First-principles data

When CePt₂AlSi (space group P4/nmm) is calculated with DFT (r2SCAN), the mean atoms-in-molecules (AIM) basin volume for Ce is 19.6 Å³, the mean atoms-in-molecules (AIM) basin volume for Pt is 26.6 Å³, the mean atoms-in-molecules (AIM) basin volume for Al is 7.3 Å³ and the mean atoms-in-molecules (AIM) basin volume for Si is 11.9 Å³.

When FrLiMgPo₂ (space group I-4m2) is calculated with r2SCAN + spin-orbit coupling, the r2SCAN band gap with spin-orbit coupling is 1.31 eV.

We ran r2SCAN shifted to the HSE06 gap on hexagonal Pm₂O₃ (remark: 4f levels left out) and found that its threshold energy for direct absorption of 1 per micrometer is 6.01 eV, its calculated offset of the absorption onset above the band gap is 0.67 eV, its threshold energy for direct absorption of 10 per micrometer is 6.16 eV, its coefficient of direct absorption for 589 nm light is 0.00 per μm and its photovoltaic efficiency limit of a 0.5 μm film from direct optical transitions is 0.0 %.

When C₁₄H₆F₈Si (space group C2/c) is calculated with r2SCAN+rVV10, the electron density-of-states effective mass is 3.3 m₀, the NC (300 K) is 1.5e+20 cm^-3, the splitting between the lowest and second-lowest conduction bands is 0.37 eV, the effective hole mass is 4.4 m₀, the hole density-of-states effective mass is 7.6 m₀ and the valence-band effective DOS at 300 K is 5.3e+20 cm^-3.